- bixbyite indium oxide, F–N complex (F_O–N_O), charge +1, spin 1/2, about C1 symmetry, nucleus: In with 5 O at 2.09 to 2.21 Å and 1 N at 2.54 Å, 2.54 Å from the atom with the most spin: r2SCAN on HSE06 geometries (remark: the sign means little, as η is near 1) quadrupolar coupling constant CQ of ¹¹⁵In -115 MHz